First-principles data

Within HSE06, orthorhombic Lu3C [Immm] (fixed Y3C cell) is found to have a density of electronic states g(E) within roughly 0.2 eV on either side of the Fermi level of 0.939 states/eV per atom and a Fermi velocity averaged over the Fermi surface of 2.071 10⁵ m/s.
Within LDA, trigonal SbSe [P-3m1] is found to have a calculated band gap of 0.0 eV.